## AlN (wurtzite), Y content 16.7% of cation sites, (0001) film at 0% biaxial strain, one quasi-random Al40Y8N48 cell, lowest unconstrained path found for polarization reversal in 48 formula units
DFT-PBEsol results
remark: not checked against measurements
switching barrier: 61.3 meV per formula unit

## aqueous-phase reaction SiH₂(OH)-Si(SiH₃)₂GeH₃ + HF₂⁻ (Si–Si cleavage, SiGe cluster model), 3 further explicit waters, etchant at 1 mol/L, associative path
ωB97M-V/C-PCM//B3LYP-D4 results
remark: this method missed its lab check; rough, as its top isn't a saddle
Gibbs energy barrier at 25 °C (largest rise from the reactants or any minimum reached first): 91.0 kJ/mol
log10 of the Eyring rate per bond in s⁻¹ (25 °C, 1 mol/L of etchant): -3.2

## diamond cubic silicon, cadmium at an interstitial site (Cdᵢ), charge +1, spin 1/2, about Td symmetry, nucleus: Si with 4 Si at 2.35 to 2.36 Å, 4.72 Å from the atom with the most spin, mean of 4 alike
DD-PBE0 on HSE06 geometries results
remark: this charge is never the stable one; probably depends on the cell's size
net spin on the atom (in its Voronoi cell): 0.003 electrons

## free-standing (011) slab of polar orthorhombic (Pca21) Hf₀.₅Zr₀.₅O₂ with 12 cation layers, polar axis c, Hf and Zr in alternate planes, with 1 × (F⁻ added on the positive face and O replaced by F on the negative face) per 37 Å² cell
LDA on r2SCAN+rVV10 geometries results
remark: not checked against measurements
surface energy (mean of both faces, relative to the crystal and free HF and H2O at 0 K): 1.1 J/m2
energy relative to the bulk monoclinic (P21/c) phase and free HF and H2O at 0 K: 253.9 meV per cation
energy of the crystal that it was cut from relative to the bulk monoclinic (P21/c) phase: 43.3 meV per cation
vacuum level at the polarization's positive face minus that at its negative face: 2.00 eV